Formula & Symmetry & Theory & Remark & Heat of formation [eV atom⁻¹] \\
\hline
ZnHg3S2Te2 & R3m & vdW-DF2 & - & -0.12 \\
hexagonal ordered Nb$_{2}$Si$_{0.5}$Ge$_{0.5}$C & P$\bar{6}$m2 & SG4 & - & -0.68 \\
monoclinic Ge$_{2}$TeSe$_{6}$ & C2/m & OFR2 & doubtful: it includes the strain energy of another functional's geometry & -0.10 \\
triclinic K$_{3}$H$_{3}$Br$_{2}$ClI$_{3}$ & P1 & GGA-PBEsol & - & -1.03 \\
trigonal ordered Hf$_{0.2}$Zr$_{0.8}$Se$_{2}$ & P$\bar{3}$m1 & r2SCAN+rVV10 & - & -1.57 \\
orthorhombic InZrSc$_{2}$ & Pmmm & GGA-PBEsol & - & -0.24 \\
tetragonal V$_{2}$HfN & P4/nmm & optB88-vdW & doubtful: it includes the strain energy of another functional's geometry & -0.99 \\
Be3HgS3Se & R3m & GGA-PBEsol & - & -0.71 \\
tetragonal ordered MgSn$_{0.5}$Ge$_{0.5}$P$_{2}$ & I$\bar{4}$ & HSE & doubtful: it includes the strain energy of another functional's geometry & -0.38 \\
triclinic Rb$_{2}$As$_{2}$Cl$_{3}$F$_{5}$ & P1 & PET-MAD-S 1.6 (machine-learned potential) & - & -2.11 \\
monoclinic Hf$_{3}$CaSrO$_{8}$ & Cm & SOGGA & doubtful: it includes the strain energy of another functional's geometry & -3.41 \\
TiNbSnC & P-3m1 & r²SCAN & - & -0.67 \\
orthorhombic Ag$_{2}$WNbTa$_{2}$ & Cmmm & HSE & - & 0.33 \\
orthorhombic IrLi$_{3}$O$_{4}$ & Cmmm & LAK & not the ground state; doubtful: it includes the strain energy of another functional's geometry & -1.75 \\
BAsO4 & F-43m & RPA@r2SCAN & - & -1.68 \\
Y6Al2C & Fm-3m & SCAN+rVV10 & - & -0.41 \\